DFT results

| Compound | System | Method | Remark | Internuclear distance of the oxygen-hydrogen bond [Å] | Internuclear distance of the oxygen-hafnium bond [Å] | Height relative to the topmost heavy atom of the surface before adsorption [Å] |
|---|---|---|---|---|---|---|
| silanol-terminated SiO2 (α-cristobalite, (101) face) with 4.9 single ≡Si–OH sites per nm² | O atom (in C4H15HfN2O3Si; bonded to H and Hf; one of 2 alike) of the adsorbed product of the step Hf-O-H* + SiH(NMe2)3 → Hf-O-SiH(NMe2)2* + HNMe2 (earlier: HfCl4 binds at O-H and loses Cl as HCl, then H2O replaces the grafted group's Cl with OH, releasing HCl (three times)), adsorption density 0.61 nm⁻² | r2SCAN+rVV10 | the product may have lower forms | 0.96 | 1.93 | 2.6 |